Q: What does PBEsol give for Mo₂NbCN₂ (space group P3m1)?
A: The calculated band gap is 0.00 eV.

Task: estimate the HSE06 result for PtPdSe2S2 (space group P21) (+1.5% uniaxial strain along [100]).
Answer: calculated band gap 0.86 eV

Task: estimate the PBEsol result for Fe₂CsSe₃ (space group Cmcm) (remark: not the ground state).
Answer: calculated band gap 0.00 eV

Task: estimate the PBE0@PBE result for As₃N₅ (space group Imm2) (+2.4% biaxial strain in the (100) plane, other dimensions held).
Answer: calculated band gap 2.98 eV

Task: estimate the r²SCAN+D3(BJ) result for AlGaAs₂ (space group P4̄m2) (-4.5% biaxial strain in the (001) plane).
Answer: calculated band gap 1.31 eV

Q: What does HSE06 give for YLaO₃ (space group R3̄c)?
A: The calculated band gap is 5.79 eV.

Task: estimate the HSE06 result for TiSnPb₂O₆ (space group Fm3̄m) (at 1.5 GPa).
Answer: calculated band gap 4.25 eV

Q: What does optB88-vdW give for TiHfO₄ (space group P4̄m2) (on the lattice of HfZrO4)?
A: The calculated band gap is 2.03 eV.
Experimentally, TiHfO4 (orthorhombic, Pbcn) has an optical gap of 3.42 eV (film, annealed, indirect allowed transition, XPS Hf:Ti 0.38:0.62, optical absorption).